{"compound": "amorphous SiO2 with 4.1 OH per nm²", "system": "reaction [C8H17O3P]H* + MoO2Cl2 → [C8H17O3P]MoO2Cl* + HCl at a full inhibitor layer of octylphosphonic acid (bound by OctPO3H2 + OH* → PC8H18O3* + H2O; 4.1 per nm²), 1.45 nm² cell, gas at 10 Pa", "method": "transition-state theory on rev-vdW-DF2//r²SCAN+rVV10", "remark": "not checked against measurements; a chelated product may be lower; an unconfirmed saddle; one patch of a glass that a learned potential made; the separated products may be too high; the slab has a lower form; with estimated vibrations", "log10 of the net turnover frequency in s⁻¹ at 250 °C, neglecting competing reactions": -7.0, "log10 of the net turnover frequency in s⁻¹ at 400 °C, neglecting competing reactions": -5.5, "log10 of the net turnover frequency in s⁻¹ at 550 °C, neglecting competing reactions": -4.6}
{"compound": "TiN (100), bare", "system": "(cyclopentadienyl)indium adsorbed on a full inhibitor layer of aniline (bound by aniline → C6H6N* + ½ H2; 4.5 per nm²), 1.78 nm² surface unit cell", "method": "optB88-vdW//r²SCAN+rVV10", "remark": "not checked against measurements; its electronic state is in doubt", "molecular adsorption energy, E(surface + molecule) − E(surface) − E(molecule) [eV]": -0.38}
{"compound": "bare (0001) face of ruthenium", "system": "reaction Ru(EtCp)2 → C14H17Ru* + H* (by C-H scission; Ru(EtCp)2 = bis(ethylcyclopentadienyl)ruthenium) at a full inhibitor layer of acetone (bound by acetone → C3H5O* + ½ H2; 4.4 per nm²), less one molecule per cell,, 1.57 nm² supercell, gas pressure 10 Pa", "method": "transition-state theory on r²SCAN+rVV10", "remark": "not checked against measurements; an unconfirmed saddle; assumes that the H is carried off; the inhibitors move aside, over an unknown barrier; with estimated vibrations", "log10 of the net turnover frequency in s⁻¹ at 150 °C, neglecting competing reactions": 3.9, "log10 of the net turnover frequency in s⁻¹ at 250 °C, neglecting competing reactions": 3.1, "log10 of the net turnover frequency in s⁻¹ at 350 °C, neglecting competing reactions": 2.4}
{"compound": "amorphous InGaZnO4 surface bearing 6.9 OH groups per nm²", "system": "tetrakis(tert-butoxo)hafnium adsorbed, 2.33 nm² surface unit cell", "method": "r²SCAN+rVV10", "remark": "includes a rearrangement of the surface; one patch of a glass that a learned potential made; the adsorbed molecule has a nearly broken bond; the slab has a lower form", "shortest distance from the molecule's Hf to the surface's O [angstrom]": 2.00, "shortest distance from the molecule's O to the surface's Ga [angstrom]": 1.87, "shortest distance from the molecule's O to the surface's H [angstrom]": 1.74, "maximum Hf-O bond strain in the molecule on adsorption [%]": 20, "net Bader charge of the adsorbed molecule [e]": 0.03}
{"compound": "NiAl (110), bare", "system": "reaction MoOCl4 → MoCl4* + O*, 0.92 nm² surface unit cell", "method": "RPBE//r²SCAN+rVV10", "remark": "not checked against measurements", "ΔEr for forming the adsorbed products from the non-interacting reactants [eV]": -1.19}
{"compound": "bare (111) face of copper", "system": "SiH3(NSi2H6) adsorbed on a full inhibitor layer of butanethiol (bound by BuSH → C4H9S* + ½ H2; 6.1 per nm²), 1.48 nm² surface unit cell", "method": "r²SCAN+rVV10", "remark": "not checked against measurements", "molecular adsorption energy, E(surface + molecule) − E(surface) − E(molecule) [eV]": -0.28}
{"compound": "amorphous HfO2 surface bearing 6.7 OH groups per nm²", "system": "reaction HfCl4 → HfCl4* (between the inhibitors) at a full inhibitor layer of pinacolborane (bound by HBpin + H* → BC6H12O2* + H2; 3.3 per nm²), less one molecule per cell,, 1.19 nm² surface unit cell", "method": "HSE06-D3(BJ)//r²SCAN+rVV10", "remark": "not checked against measurements; one patch of a glass that a learned potential made; the top may be a constrained point on the way into the layer", "ΔETS (vs. separated reactants) [eV]": -0.70, "ΔE‡ (from the adsorbed state) [eV]": 0.06}
{"compound": "hydroxylated monoclinic ZrO2(-111), with 4.5 bridging OH per nm²", "system": "reaction Ru(acac)3 → Ru(acac)2* + acac* (Ru(acac)3 = tris(acetylacetonato)ruthenium), 1.33 nm² cell", "method": "HSE06-D3(BJ)//r²SCAN+rVV10", "remark": "r2SCAN+rVV10 missed its lab check on barriers; a lower, reacted state exists", "ΔE‡ (from the adsorbed state) [eV]": 0.97}
{"compound": "AlN(0001), with NH2 on three in four of the top Al atoms and NH3 on the rest, carrying the product of Mo(cht)(CO)3 → Mo(cht)(CO)2* + CO", "system": "reaction Mo(cht)(CO)2* + H2 → Mo(cht)(CO)(H2)* + CO, 1.00 nm² surface unit cell", "method": "optB88-vdW//r²SCAN+rVV10", "remark": "not checked against measurements; the polar slab has an unscreened field", "ΔEr for forming the adsorbed products from the non-interacting reactants [eV]": 1.39, "ΔEr for non-interacting reactants going to non-interacting products [eV]": 1.65, "gaseous product desorption energy [eV]": 0.26}
{"compound": "Mo(110) with a (2×1) overlayer of 0.5 ML O in threefold hollow sites", "system": "reaction MoCl5 → MoCl4* + Cl* at a full inhibitor layer of (dimethylamino)trimethylsilane (bound by SiMe3(NMe2) → SiC3H9* + C2H6N*; 1.1 per nm²), 1.82 nm² supercell, gas pressure 10 Pa", "method": "transition-state theory on rev-vdW-DF2//r²SCAN+rVV10", "remark": "not checked against measurements; an upper limit; other bonds change too; the inhibitors move aside, over an unknown barrier; with estimated vibrations", "log10 of the net turnover frequency in s⁻¹ at 250 °C, neglecting competing reactions": 4.1, "log10 of the net turnover frequency in s⁻¹ at 400 °C, neglecting competing reactions": 4.1, "log10 of the net turnover frequency in s⁻¹ at 550 °C, neglecting competing reactions": 3.6}
{"compound": "TiC (100), bare", "system": "reaction Ru(EtCp)2 → C14H17Ru* + H* (by C-H scission; Ru(EtCp)2 = bis(ethylcyclopentadienyl)ruthenium) at a full inhibitor layer of butanethiol (bound by BuSH → C4H9S* + H*; 2.5 per nm²), less one molecule per cell,, 1.21 nm² supercell, gas pressure 10 Pa", "method": "transition-state theory on optB88-vdW//r²SCAN+rVV10", "remark": "not checked against measurements; an unconfirmed saddle; the product can fall back, so it assumes a further step that takes 1 s; with estimated vibrations", "log10 of the net turnover frequency in s⁻¹ at 150 °C, neglecting competing reactions": -12.8, "log10 of the net turnover frequency in s⁻¹ at 250 °C, neglecting competing reactions": -12.0, "log10 of the net turnover frequency in s⁻¹ at 350 °C, neglecting competing reactions": -12.3}
{"compound": "bare amorphous Al2O3", "system": "tricarbonyl(trimethylenemethane)ruthenium adsorbed on a full inhibitor layer of aniline (bound by aniline → C6H6N* + H*; 2.7 per nm²), 1.11 nm² cell", "method": "transition-state theory on ωB97M-V//r²SCAN+rVV10", "remark": "not checked against measurements; one patch of a glass that a learned potential made; with estimated vibrations", "Arrhenius parameter Ea of molecular desorption at 250 °C [eV]": 1.00, "lg(k_des/s⁻¹), molecular desorption, T = 150 °C": 5.6, "lg(k_des/s⁻¹), molecular desorption, T = 250 °C": 7.9, "lg(k_des/s⁻¹), molecular desorption, T = 350 °C": 9.4}
{"compound": "amorphous Si3N4 with 4.3 NH2 and 4.3 NH per nm²", "system": "reaction N-H* + HfCl4 → N-HfCl3* + HCl at a full inhibitor layer of phenol (bound by phenol → C6H5O* + H*; 1.7 per nm²), 1.16 nm² cell, gas at 10 Pa", "method": "transition-state theory on optB88-vdW//r²SCAN+rVV10", "remark": "not checked against measurements; its edge-sharing tetrahedra may be unusually reactive; one patch of a glass that a learned potential made; the slab has a lower form; with estimated vibrations", "Arrhenius activation energy for reaction from the adsorbed state (250 °C) [eV]": 0.59, "log10 of the first-order rate constant for reaction of the adsorbed species, in s⁻¹, at 250 °C": 7.5, "log10(k_rev/s⁻¹) at 250 °C": 6.1, "Arrhenius activation energy for product desorption into the gas phase at 250 °C [eV]": 1.04, "log10 of the first-order rate constant for desorption of the gaseous product in s⁻¹ at 250 °C": 5.8, "log10 of the probability of reaction per gas-surface collision at 250 °C": 0.0}
{"compound": "pristine NiSi(010) in the Pnma setting, where b is the smallest lattice parameter", "system": "reaction Hf(NMe2)4 → Hf(NMe2)3* + NMe2* (Hf(NMe2)4 = tetrakis(dimethylamido)hafnium) at a full inhibitor layer of aniline (bound by aniline → C6H6N* + H*; 2.7 per nm²), less one molecule per cell,, 1.13 nm² supercell, gas pressure 10 Pa", "method": "transition-state theory on rev-vdW-DF2//r²SCAN+rVV10", "remark": "not checked against measurements; an unconfirmed saddle; the product can fall back, so it assumes a further step that takes 1 s; the slab has a lower form; with estimated vibrations", "log10 of the net turnover frequency in s⁻¹ at 150 °C, neglecting competing reactions": -10.7, "log10 of the net turnover frequency in s⁻¹ at 250 °C, neglecting competing reactions": -12.6, "log10 of the net turnover frequency in s⁻¹ at 350 °C, neglecting competing reactions": -13.9}
{"compound": "wurtzite CoO(0001) with 5.7 bridging OH per nm² (a model of cobalt's native oxide)", "system": "reaction C2H5O* → C2H4 + OH* at a full inhibitor layer of ethanol (bound by EtOH + OH* → C2H5O* + H2O; 5.7 per nm²), 1.40 nm² cell", "method": "r²SCAN+rVV10", "remark": "the reference surface relaxed to a lower form", "product-state length of the newly formed H–O bond [angstrom]": 0.96}
{"compound": "Cu2O(100) with 5.6 bridging OH per nm² (a model of copper's native oxide), carrying the product of O-H* + Ru(acac)2(CO)2 → O-Ru(acac)(CO)2* + Hacac", "system": "reaction Ru(acac)(CO)2* + H2 → RuH(CO)2* + Hacac, 1.43 nm² supercell, gas pressure 10 Pa", "method": "transition-state theory on rev-vdW-DF2//r²SCAN+rVV10", "remark": "not checked against measurements; a lower path may exist; the precursor's own reaction is doubtful; the reference surface relaxed to a lower form; the surface rearranged as it relaxed", "Arrhenius activation energy for reaction from the adsorbed state (250 °C) [eV]": 1.26, "log10 of the first-order rate constant for reaction of the adsorbed species, in s⁻¹, at 250 °C": 0.5, "log10(k_rev/s⁻¹) at 250 °C": -0.4, "log10 of the probability of reaction per gas-surface collision at 250 °C": -10.9}
{"compound": "W native oxide, modeled as a-WO3 with 4.1 OH/nm²", "system": "MoO2Cl2 adsorbed on a full inhibitor layer of trimethoxy(propyl)silane (bound by Si(nPr)(OMe)3 + H* → SiC5H13O2* + CH4O; 2.0 per nm²), 1.46 nm² surface unit cell", "method": "transition-state theory on HSE06-D3(BJ)//r²SCAN+rVV10", "remark": "not checked against measurements; one patch of a glass that a learned potential made; with estimated vibrations", "Arrhenius parameter Ea of molecular desorption at 400 °C [eV]": 0.70, "lg(k_des/s⁻¹), molecular desorption, T = 250 °C": 11.1, "lg(k_des/s⁻¹), molecular desorption, T = 400 °C": 12.6}
{"compound": "Si-OH/Ge-H-terminated Si0.5Ge0.5(100), every dimer having OH on its Si and H on its Ge, on alternate sides of the row", "system": "MoCl5 adsorbed, 1.22 nm² surface unit cell", "method": "transition-state theory on r²SCAN+rVV10", "remark": "not checked against measurements; one random arrangement of the alloy", "Arrhenius parameter Ea of molecular desorption at 250 °C [eV]": 1.56, "log₁₀ of the Arrhenius prefactor for desorption of the intact molecule, in s⁻¹, at 250 °C": 17.3, "lg(k_des/s⁻¹), molecular desorption, T = 150 °C": -1.3, "lg(k_des/s⁻¹), molecular desorption, T = 250 °C": 2.3, "lg(k_des/s⁻¹), molecular desorption, T = 350 °C": 4.7, "lg(k_des/s⁻¹), molecular desorption, T = 450 °C": 6.4}
{"compound": "Si(100)-(2×1), with one H on each dimer atom, carrying the product of Si-H* + MoO2Cl2 → Si-MoO2Cl* + HCl (with one of its O inserted into a bond of the surface)", "system": "reaction MoOCl(μ-O)* + H2 → MoHO(μ-O)* + HCl, 1.18 nm² supercell, gas pressure 10 Pa", "method": "transition-state theory on optB88-vdW//r²SCAN+rVV10", "remark": "not checked against measurements; a barrierless path may exist; a lower path may exist; a spin crossing wasn't calculated; the precursor's own reaction is doubtful", "Arrhenius activation energy for reaction from the adsorbed state (250 °C) [eV]": 1.38, "log10 of the first-order rate constant for reaction of the adsorbed species, in s⁻¹, at 250 °C": 0.3, "log10(k_rev/s⁻¹) at 250 °C": 11.2}
{"compound": "Ge(100)-(2×1):H with one H per dimer atom", "system": "reaction Si2H6 → SiH2(SiH3)* + H*, 1.28 nm² surface unit cell", "method": "optB88-vdW//r²SCAN+rVV10", "remark": "r2SCAN+rVV10 missed its lab check on barriers", "ΔE‡ (from the adsorbed state) [eV]": 1.68, "ΔETS (vs. separated reactants) [eV]": 1.22}
{"compound": "bare (111) face of platinum", "system": "reaction [C4H9O3P]H* + MoO2Cl2 → [C4H9O3P]MoO2Cl* + HCl at a full inhibitor layer of butylphosphonic acid (bound by BuPO3H2 → PC4H10O3* + ½ H2; 4.8 per nm²), 1.67 nm² supercell, gas pressure 10 Pa", "method": "transition-state theory on rev-vdW-DF2//r²SCAN+rVV10", "remark": "not checked against measurements; with estimated vibrations", "Arrhenius activation energy for reaction from the adsorbed state (400 °C) [eV]": 0.91, "log10 of the first-order rate constant for reaction of the adsorbed species, in s⁻¹, at 400 °C": 6.4, "log10 of the probability of reaction per gas-surface collision at 400 °C": -7.4}
{"compound": "bare W(110)", "system": "reaction Mo(cht)(CO)3 → C10H7MoO3* + H* (by C-H scission; Mo(cht)(CO)3 = tricarbonyl(cycloheptatriene)molybdenum) at a full inhibitor layer of butanethiol (bound by BuSH → C4H9S* + ½ H2; 6.1 per nm²), 1.48 nm² cell, gas at 10 Pa", "method": "transition-state theory on rev-vdW-DF2//r²SCAN+rVV10", "remark": "not checked against measurements; from a constrained structure, not a true saddle; its electronic state is in doubt; the final products' energy is unknown; the inhibitors move aside, over an unknown barrier; with estimated vibrations", "log10 of the net turnover frequency in s⁻¹ at 150 °C, neglecting competing reactions": -88.0, "log10 of the net turnover frequency in s⁻¹ at 250 °C, neglecting competing reactions": -72.1, "log10 of the net turnover frequency in s⁻¹ at 350 °C, neglecting competing reactions": -61.3}
{"compound": "OH-terminated a-MoO3 (4.1 OH/nm²) as a model for molybdenum native oxide", "system": "reaction [C2H5O]* + Ru(EtCp)2 → EtCp* + [C2H5O]Ru(EtCp) (Ru(EtCp)2 = bis(ethylcyclopentadienyl)ruthenium) at a full inhibitor layer of ethanol (bound by EtOH + OH* → C2H5O* + H2O; 3.4 per nm²), less one molecule per cell,, 1.46 nm² supercell, gas pressure 10 Pa", "method": "transition-state theory on r²SCAN+rVV10", "remark": "not checked against measurements; no saddle was found; one patch of a glass that a learned potential made; the adsorbed precursor is ionized, so this holds only at about one per cell; the products lie above the transition state; with estimated vibrations", "log10 of the net turnover frequency in s⁻¹ at 150 °C, neglecting competing reactions": -23.8, "log10 of the net turnover frequency in s⁻¹ at 250 °C, neglecting competing reactions": -18.5, "log10 of the net turnover frequency in s⁻¹ at 350 °C, neglecting competing reactions": -15.0}
{"compound": "quarter-monolayer hcp-hollow O on Ru(0001) in a 2×2 arrangement versus amorphous SiO2 with 4.1 surface OH per nm²", "system": "initial uptake of (cyclopentadienyl)tris(dimethylamido)hafnium with no inhibitor, at 10 Pa precursor", "method": "transition-state theory on rev-vdW-DF2//r²SCAN+rVV10 (no better than guessing on published processes)", "remark": "this method missed its lab check on sticking probabilities; first steps on ideal surfaces, not a film's selectivity; one patch of a glass that a learned potential made; the slab has a lower form; this approach missed its lab check on selectivity; uptake on O-covered Ru may be too high", "log10 of the uptake rate on O-covered Ru over that on SiO2 at 150 °C": 0.0, "log10 of the uptake rate on O-covered Ru over that on SiO2 at 250 °C": 0.0, "log10 of the uptake rate on O-covered Ru over that on SiO2 at 350 °C": 0.0}
{"compound": "O-Ru(C5H5)(CO)2*-bearing amorphous Ta2O5 (4.7 OH per nm²) from O-H* + Ru(C5H5)(C2H5)(CO)2 → O-Ru(C5H5)(CO)2* + C2H6", "system": "reaction Ru(C5H5)(CO)2* + H2 → RuH(C5H5)(CO)2* + H* (with that H on an atom that held the fragment, and then RuC7H6O2 leaves to the gas), 1.27 nm² supercell, gas pressure 10 Pa", "method": "transition-state theory on HSE06-D3(BJ)//r²SCAN+rVV10", "remark": "not checked against measurements; one patch of a glass that a learned potential made; the slab has a lower form", "Arrhenius activation energy for reaction from the adsorbed state (250 °C) [eV]": 1.30, "log10 of the first-order rate constant for reaction of the adsorbed species, in s⁻¹, at 250 °C": -0.9, "log10(k_rev/s⁻¹) at 250 °C": -3.2, "Arrhenius activation energy for product desorption into the gas phase at 250 °C [eV]": 1.10, "log10 of the first-order rate constant for desorption of the gaseous product in s⁻¹ at 250 °C": 8.1, "log10 of the probability of reaction per gas-surface collision at 250 °C": -13.9}
{"compound": "bare (111) face of rhodium", "system": "reaction Ru(tmm)(CO)3 → C7H5O3Ru* + H* (by C-H scission; Ru(tmm)(CO)3 = tricarbonyl(trimethylenemethane)ruthenium) at a full inhibitor layer of (dimethylamino)trimethylsilane (bound by SiMe3(NMe2) → SiC5H14N* + ½ H2; 2.0 per nm²), less one molecule per cell,, 0.99 nm² surface unit cell", "method": "optB88-vdW//r²SCAN+rVV10", "remark": "not checked against measurements; its electronic state is in doubt; r2SCAN+rVV10's magnetism here may be an artefact", "ΔETS (vs. separated reactants) [eV]": -2.24, "ΔE‡ shift of the TS level by the inhibitor (inhibited − uninhibited, best site on each) [eV]": 0.41, "ΔEr for forming the adsorbed products from the non-interacting reactants [eV]": -2.83}
{"compound": "bare W-terminated (0001) surface of WC", "system": "reaction HfCp(NMe2)3 → Hf(C5H5)(NMe2)2* + NMe2* (HfCp(NMe2)3 = (cyclopentadienyl)tris(dimethylamido)hafnium), 0.88 nm² supercell, gas pressure 10 Pa", "method": "transition-state theory on rev-vdW-DF2//r²SCAN+rVV10", "remark": "this method missed its lab check on sticking probabilities; crowded by its periodic images; the product can fall back, so it assumes a further step that takes 1 s; with estimated vibrations", "log10 of the net turnover frequency in s⁻¹ at 150 °C, neglecting competing reactions": -8.3, "log10 of the net turnover frequency in s⁻¹ at 250 °C, neglecting competing reactions": -6.9, "log10 of the net turnover frequency in s⁻¹ at 350 °C, neglecting competing reactions": -5.9, "log10 of the net turnover frequency in s⁻¹ at 450 °C, neglecting competing reactions": -5.2}